Simulation summary

r2SCAN gives substitutional C on the Si site at the interstitial-type Frank partial dislocation in elemental silicon (Si) [No. 227] (Burgers vector 1/3⟨111⟩, line along ⟨110⟩, fault plane (111), core structure: 5/7 ring, with every atom fourfold, one defect per 15.4 Å of line) a C nearest-neighbour distance at the dislocation core (q = 0) of 1.92 angstrom, a Löwdin Q(C), core site, charge state 0 of -0.84 e, a distance r from the core center, most stable site, charge state 0 of 3.1 angstrom and an excess Voronoi volume of its most stable site in the clean dislocation core, for charge state 0 of -11.9 %.
r2SCAN+rVV10 gives a rutile TiO2 supercell (8 formula units) containing 1 interstitial H plus 1 Al substituting for Ti ((101) film strained to lattice-match IrO2, minimum-energy configuration among those sampled, P1 space group, ideal rutile coordinate system) (remark: not checked against measurements; for one orientation of the dopants; the cell is polar, so this may be a frozen ferroelectric's response; undoped rutile TiO2 comes out much too soft; includes local shifts around the defects) a point-charge polarization with formal ionic charges of 9.0 μC/cm2.
r2SCAN-D4//ωB97X-D3(BJ) gives the gas-phase dissociative ionization e⁻ + Ir(C5Me5)(C2H4) → Ir(C5Me5) + C2H4⁺ + 2 e⁻ (remark: not checked against measurements; a ground state's spin is unsure) a thermochemical threshold at 0 K of 13.16 eV.
PBEsol predicts that chromium on a lattice site (CrPt) in platinum (Pt) [No. 225] has a solute local moment of 2.2 μ_B and a defect-induced change in total magnetic moment of 1.2 μ_B.